First-principles data

MACE-MPA-0 (machine-learned potential) predicts that marcasite-type RuP2 [Pnnm] has a ΔE_f of -0.63 eV/atom.
PBEsol gives Rh4PdAl5 [P4/mmm] a ΔE_f of -1.04 eV/atom.
HSE06 gives Sn2Au2Sr [P21/m] (remark: doubtful: it includes the strain energy of another functional's geometry) a ΔE_f of -0.55 eV/atom.
optPBE-vdW predicts that SnTi2ZrSe8 [P2/m] has a ΔE_f of -0.96 eV/atom.